HSE06 + SOC gives n-type carriers in BaLa₂In₂S₇ [Pbam, no. 55] a highest power factor normalised by the relaxation time at room temperature with a Seebeck coefficient of magnitude no less than 100 microvolts per K of 2.1 ×10¹⁰ W/(m K² s) and a highest power factor normalised by the relaxation time at 600 K with a Seebeck coefficient of magnitude no less than 100 microvolts per K of 8.9 ×10¹⁰ W/(m K² s).